Simulation summary

According to r2SCAN, the (111) facet of L21 Ni2HfGa (terminated by a half layer of Ga over Ni) has a shift of the outer Ga atoms toward the vacuum, relative to the slab midplane of -0.22 Å.